Formula & Space group & Case & Theory & Remark & Result \\
\hline
BiHfMg & Fmmm, #69 & - & DFT (r2SCAN) & - & c-axis length 15.02 Å; ρ$_{calc}$ 9.466 g cm⁻³; average nearest-neighbour interatomic distance 3.030 Å; mean Mg–neighbor distance (9 nearest neighbors) 3.121 Å \\
Ga$_{4}$PdIr$_{2}$Ba & R-3m, #166 & neutral vacant Ga site (10-fold site), calculated in a cell of 32 atoms & SG4 & - & electronic density of states near the Fermi level (within about 0.4 eV) 0.419 states/eV per atom \\
ordered Mg$_{0.25}$Cd$_{0.75}$S$_{0.75}$Te$_{0.25}$ & Cm, #8 & Bi replacing Te (next to 3 Cd and 1 Mg), 1 out of 4 & r²SCAN+D4 & doubtful: it includes the strain energy of another functional's geometry & substitution energy E$_{sub}$ 2.10 eV \\
CdPb$_{2}$Te$_{3}$ & Immm, #71 & (001) slab, thickness t = 13.2 Å & SCAN+rVV10 & - & electron affinity (EA) 4.03 eV \\
Nb$_{8}$Sc & I4/mmm, #139 & - & hybrid DFT (HSE06) & - & electronic density of states near the Fermi level (within about 0.4 eV) 1.033 states/eV per atom \\
Mg3Cd3Zn2S8 & P-4 & neutral Zn interstitial, 32-atom cell & hybrid DFT (HSE06) & - & calculated widest band gap in the vicinity of the Fermi level 1.512 eV; calculated occupied-unoccupied gap 1.015 eV \\
Sb$_{4}$Te$_{3}$ & R-3m, #166 & Ir replacing Sb (3-fold site), 1 out of 16 & r²SCAN+rVV10 & doubtful: it includes the strain energy of another functional's geometry & substitution energy E$_{sub}$ 0.87 eV \\
strontium orthogermanate & I4/mmm, #139 & - & rSCAN & - & CBM effective mass 0.41 m_e \\
Hf$_{3}$Si & Pm-3m, #221 & (111) slab, thickness t = 9.7 Å & r²SCAN+SOC & doubtful: it includes the strain energy of another functional's geometry & surface energy γ 1.73 J/m^2 \\
TlThTe$_{2}$Br & P2$_{1}$/m, #11 & (001) slab, thickness t = 9.1 Å & hybrid DFT (HSE06) & - & ionisation energy 6.28 eV \\
IrNi3CuAl5 & P4mm & neutral Ni vacancy (next to 8 Al), 40-atom cell & DFT (PBEsol) & - & electronic density of states near the Fermi level (within about 0.4 eV) 0.321 states/eV per atom \\
GaCo$_{2}$Ir & F-43m, #216 & - & OFR2 & - & electronic density of states near the Fermi level (within about 0.2 eV) 0.950 states/eV per atom; mean Fermi speed 2.264 10⁵ m/s; spin polarisation in the vicinity of the Fermi level -64.14 %; largest on-site spin moment 1.784 Bohr magnetons \\
Hf3MnIr2 & P4/mmm & (110) surface, 4.6 Å film & r²SCAN+rVV10 & - & work function φ 4.18 eV \\
LaY2ScIn4 & R-3m & (10-10) surface, 7.6 Å film & r²SCAN+SOC & doubtful: it includes the strain energy of another functional's geometry & surface energy γ 0.97 J/m^2 \\
Nb$_{2}$Zr$_{3}$CN$_{4}$ & Cm, #8 & W replacing Nb (next to 3 C and 3 N), 1 out of 6 & DFT (LDA) & doubtful: it includes the strain energy of another functional's geometry & substitution energy E$_{sub}$ 1.79 eV \\
In$_{5}$P$_{3}$S$_{3}$ & Pm, #6 & Zn replacing In (next to 1 P and 3 S), 1 out of 15 & DFT (LDA) & doubtful: it includes the strain energy of another functional's geometry & substitution energy E$_{sub}$ 0.63 eV \\
ZnFrI$_{3}$ & Cmc2$_{1}$, #36 & (010) slab, thickness t = 22.1 Å & PET-MAD-S 1.6+D3(BJ) (machine-learned potential) & - & surface energy γ 0.17 J/m^2 \\
Sn$_{4}$ZrSe$_{10}$ & P-3m1, #164 & neutral vacant Se site (site 4 of 5), calculated in a cell of 45 atoms & r²SCAN+D3(BJ) & - & calculated widest band gap in the vicinity of the Fermi level 0.525 eV; calculated occupied-unoccupied gap 0.525 eV \\
AuAgK$_{4}$Br$_{10}$ & P4mm, #99 & - & hybrid DFT (HSE06) & doubtful & CBM effective mass 0.23 m_e \\
2H-TaS2 & P63/mmc & Rh substituting for Ta, 1 in 8 & r²SCAN+rVV10 & doubtful: the cells may differ in a second way, such as a distortion that only some of them made, so their differences needn't come from the stated change & electronic density of states near the Fermi level (within about 0.4 eV) 0.368 states/eV per atom \\
Ag2In3 & C2/m & (110) surface, 9.0 Å film & hybrid DFT (HSE06) & doubtful & electronic density of states near the Fermi level (within about 0.2 eV) 0.284 states/eV per atom \\
ordered ScAs$_{0.5}$Sb$_{0.5}$ & R-3m, #166 & - & DFT (PBEsol) & - & E$_{f}$ -1.19 eV per atom \\
CuAu-I-type MnPt & - & vanadium replacing Pt, 1 out of 16 & mBEEF & doubtful: it includes the strain energy of another functional's geometry & substitution energy E$_{sub}$ 1.83 eV \\
Cu$_{5}$Au$_{6}$Ni & Immm, #71 & (001) slab, thickness t = 11.9 Å & hybrid DFT (HSE06) & doubtful: it includes the strain energy of another functional's geometry & surface energy γ 1.14 J/m^2 \\